Computed values

r2SCAN shifted to the HSE06 gap run on Ca₂CdCs₃F₉ (P3̄m1) finished: n∞ = 1.52, electronic contribution to the dielectric constant = 2.31, real refractive index (589 nm) = 1.53, long-wavelength birefringence = 0.000, birefringence (λ = 589 nm) = 0.000, Abbe number Vd = 86
r2SCAN+rVV10 shifted to the HSE06 gap run on C₁₁H₁₀N₂ (P1̄) finished: n∞ = 1.82, electronic contribution to the dielectric constant = 3.31, real refractive index (589 nm) = 1.88, long-wavelength birefringence = 0.506, birefringence (λ = 589 nm) = 0.575, Abbe number Vd = 19
r2SCAN shifted to the HSE06 gap run on CaO₆PaW (P3̄1c) finished: n∞ = 2.30, electronic contribution to the dielectric constant = 5.30, real refractive index (589 nm) = 2.42, long-wavelength birefringence = 0.483, birefringence (λ = 589 nm) = 0.789, absorption threshold for vertical transitions at α = 1 μm⁻¹ = 1.28 eV
r2SCAN+U shifted to the HSE06 gap run on Ba4FeNbO8 (P21/c) finished: n∞ = 1.99, electronic contribution to the dielectric constant = 3.96, real refractive index (589 nm) = 2.04, long-wavelength birefringence = 0.026, birefringence (λ = 589 nm) = 0.029, Abbe number Vd = 29
r2SCAN shifted to the HSE06 gap run on Bi₃LiO₁₂Ra₄ (Im3̄m) finished: n∞ = 2.18, electronic contribution to the dielectric constant = 4.74, real refractive index (589 nm) = 2.50, absorption threshold for vertical transitions at α = 1 μm⁻¹ = 2.11 eV, calculated onset–gap separation (E_onset − E_gap) = 0.31 eV, absorption threshold for vertical transitions at α = 10 μm⁻¹ = 3.05 eV
r2SCAN+rVV10 shifted to the HSE06 gap run on CsAu2AsSe4 (I222) finished: n∞ = 2.57, electronic contribution to the dielectric constant = 6.62, real refractive index (589 nm) = 3.20, long-wavelength birefringence = 0.267, birefringence (λ = 589 nm) = 0.471, absorption threshold for vertical transitions at α = 1 μm⁻¹ = 2.01 eV
r2SCAN+rVV10 shifted to the HSE06 gap run on C6H2O2Cl4·3H2O (P-1) finished: n∞ = 1.77, electronic contribution to the dielectric constant = 3.14, real refractive index (589 nm) = 1.82, long-wavelength birefringence = 0.345, birefringence (λ = 589 nm) = 0.387, Abbe number Vd = 25
r2SCAN+rVV10 shifted to the HSE06 gap run on C₁₀H₁₂N₆O (C2/c) finished: n∞ = 1.79, electronic contribution to the dielectric constant = 3.21, real refractive index (589 nm) = 1.91, long-wavelength birefringence = 0.458, birefringence (λ = 589 nm) = 0.678, absorption threshold for vertical transitions at α = 1 μm⁻¹ = 3.12 eV
r2SCAN+U shifted to the HSE06 gap run on Ni2(SO4)3 (R-3) finished: n∞ = 3.20, electronic contribution to the dielectric constant = 10.2, real refractive index (589 nm) = 0.22, long-wavelength birefringence = 0.013, birefringence (λ = 589 nm) = 0.074, absorption threshold for vertical transitions at α = 1 μm⁻¹ = 1.03 eV
r2SCAN shifted to the HSE06 gap run on MoO₆Te (R3̄) finished: n∞ = 2.45, electronic contribution to the dielectric constant = 6.00, real refractive index (589 nm) = 2.63, long-wavelength birefringence = 0.038, birefringence (λ = 589 nm) = 0.053, Abbe number Vd = 9.7
r2SCAN shifted to the HSE06 gap run on Cs₃O₁₄V₅ (P31m) finished: n∞ = 2.01, electronic contribution to the dielectric constant = 4.03, real refractive index (589 nm) = 2.10, long-wavelength birefringence = 0.095, birefringence (λ = 589 nm) = 0.163, Abbe number Vd = 13
r2SCAN shifted to the HSE06 gap run on O₈P₂SnTi (P2₁/m) finished: n∞ = 1.96, electronic contribution to the dielectric constant = 3.85, real refractive index (589 nm) = 2.06, long-wavelength birefringence = 0.125, birefringence (λ = 589 nm) = 0.170, Abbe number Vd = 11
r2SCAN+rVV10 shifted to the HSE06 gap run on Br₄I₂PdTl₂ (C2/m) finished: n∞ = 3.17, electronic contribution to the dielectric constant = 10.1, real refractive index (589 nm) = 2.21, long-wavelength birefringence = 0.346, birefringence (λ = 589 nm) = 0.163, absorption threshold for vertical transitions at α = 1 μm⁻¹ = 1.26 eV
r2SCAN+rVV10 shifted to the HSE06 gap run on In5BrCl4 (I4/m) finished: n∞ = 2.36, electronic contribution to the dielectric constant = 5.58, real refractive index (589 nm) = 2.64, long-wavelength birefringence = 0.033, birefringence (λ = 589 nm) = 0.106, absorption threshold for vertical transitions at α = 1 μm⁻¹ = 1.77 eV
r2SCAN+rVV10 shifted to the HSE06 gap run on C16H13NO3S (P-1) finished: n∞ = 1.82, electronic contribution to the dielectric constant = 3.32, real refractive index (589 nm) = 1.88, long-wavelength birefringence = 0.419, birefringence (λ = 589 nm) = 0.487, Abbe number Vd = 18
r2SCAN+rVV10 shifted to the HSE06 gap run on C₁₅H₁₀Br₄N₂ (P1̄) finished: n∞ = 1.87, electronic contribution to the dielectric constant = 3.51, real refractive index (589 nm) = 1.94, long-wavelength birefringence = 0.204, birefringence (λ = 589 nm) = 0.231, Abbe number Vd = 17
r2SCAN shifted to the HSE06 gap run on BiO₆VZn₂ (P1̄) finished: n∞ = 2.13, electronic contribution to the dielectric constant = 4.55, real refractive index (589 nm) = 2.20, long-wavelength birefringence = 0.054, birefringence (λ = 589 nm) = 0.058, Abbe number Vd = 22
r2SCAN+rVV10 shifted to the HSE06 gap run on C₁₁H₂₀N₂O₂ (Pc) finished: n∞ = 1.57, electronic contribution to the dielectric constant = 2.47, real refractive index (589 nm) = 1.59, long-wavelength birefringence = 0.102, birefringence (λ = 589 nm) = 0.110, Abbe number Vd = 57
r2SCAN+U+rVV10 shifted to the HSE06 gap run on NaMn5Br12 (C2/m) finished: n∞ = 2.56, electronic contribution to the dielectric constant = 6.55, real refractive index (589 nm) = 1.86, long-wavelength birefringence = 1.078, birefringence (λ = 589 nm) = 0.237, absorption threshold for vertical transitions at α = 1 μm⁻¹ = 0.57 eV
r2SCAN+U shifted to the HSE06 gap run on FeO₆RhSr (P312) finished: n∞ = 2.70, electronic contribution to the dielectric constant = 7.31, real refractive index (589 nm) = 3.14, long-wavelength birefringence = 0.428, birefringence (λ = 589 nm) = 0.334, absorption threshold for vertical transitions at α = 1 μm⁻¹ = 1.56 eV
r2SCAN shifted to the HSE06 gap with spin–orbit coupling run on Br₈In₃Na₃Pb (R3̄m) finished: n∞ = 2.06, electronic contribution to the dielectric constant = 4.23, real refractive index (589 nm) = 2.16, long-wavelength birefringence = 0.044, birefringence (λ = 589 nm) = 0.046, Abbe number Vd = 13
r2SCAN shifted to the HSE06 gap run on AlCa₃P₃ (Pnma) finished: n∞ = 2.77, electronic contribution to the dielectric constant = 7.70, real refractive index (589 nm) = 3.15, long-wavelength birefringence = 0.023, birefringence (λ = 589 nm) = 0.062, absorption threshold for vertical transitions at α = 1 μm⁻¹ = 2.15 eV
r2SCAN+U shifted to the HSE06 gap run on LaNbVO6 (C2) finished: n∞ = 2.11, electronic contribution to the dielectric constant = 4.46, real refractive index (589 nm) = 2.17, long-wavelength birefringence = 0.179, birefringence (λ = 589 nm) = 0.204, Abbe number Vd = 23
r2SCAN shifted to the HSE06 gap run on C₂CeO₆ (I4̄2d) finished: n∞ = 2.16, electronic contribution to the dielectric constant = 4.67, real refractive index (589 nm) = 2.49, long-wavelength birefringence = 0.007, birefringence (λ = 589 nm) = 0.015, absorption threshold for vertical transitions at α = 1 μm⁻¹ = 2.59 eV
r2SCAN+rVV10 shifted to the HSE06 gap run on K₃La₂S₆Sm (C2/m) finished: n∞ = 2.15, electronic contribution to the dielectric constant = 4.61, real refractive index (589 nm) = 2.25, long-wavelength birefringence = 0.115, birefringence (λ = 589 nm) = 0.143, Abbe number Vd = 15
r2SCAN+rVV10 shifted to the HSE06 gap run on C₁₂H₁₁Cl₂HgNOS (P1̄) finished: n∞ = 1.87, electronic contribution to the dielectric constant = 3.49, real refractive index (589 nm) = 1.93, long-wavelength birefringence = 0.243, birefringence (λ = 589 nm) = 0.281, Abbe number Vd = 19
r2SCAN shifted to the HSE06 gap run on Gd₂GeO₅ (C2/c) finished: n∞ = 1.86, electronic contribution to the dielectric constant = 3.46, real refractive index (589 nm) = 1.89, long-wavelength birefringence = 0.022, birefringence (λ = 589 nm) = 0.023, Abbe number Vd = 47 [experiment: Gd2GeO5 (P21/c): refractive index = 1.941]
r2SCAN shifted to the HSE06 gap run on AgBi(SO4)2 (R-3) finished: n∞ = 1.84, electronic contribution to the dielectric constant = 3.38, real refractive index (589 nm) = 1.87, long-wavelength birefringence = 0.017, birefringence (λ = 589 nm) = 0.019, Abbe number Vd = 43
r2SCAN shifted to the HSE06 gap run on O₂₁P₆RuTa₂ (P2₁/c) finished: n∞ = 2.02, electronic contribution to the dielectric constant = 4.08, long-wavelength birefringence = 0.294, birefringence (λ = 589 nm) = 1.408, absorption threshold for vertical transitions at α = 1 μm⁻¹ = 1.35 eV, calculated onset–gap separation (E_onset − E_gap) = 0.05 eV
r2SCAN+rVV10 shifted to the HSE06 gap run on Br₆NaPbY (P3̄1c) finished: n∞ = 1.97, electronic contribution to the dielectric constant = 3.88, real refractive index (589 nm) = 2.04, long-wavelength birefringence = 0.015, birefringence (λ = 589 nm) = 0.015, Abbe number Vd = 19
r2SCAN+U+rVV10 shifted to the HSE06 gap run on Cl₄NaNi (P1̄) finished: n∞ = 2.44, electronic contribution to the dielectric constant = 5.94, real refractive index (589 nm) = 1.99, long-wavelength birefringence = 0.961, birefringence (λ = 589 nm) = 0.636, absorption threshold for vertical transitions at α = 1 μm⁻¹ = 1.21 eV
r2SCAN+U shifted to the HSE06 gap run on O₄TiV (Pm) finished: n∞ = 2.30, electronic contribution to the dielectric constant = 5.28, real refractive index (589 nm) = 2.42, long-wavelength birefringence = 0.180, birefringence (λ = 589 nm) = 0.213, absorption threshold for vertical transitions at α = 1 μm⁻¹ = 2.81 eV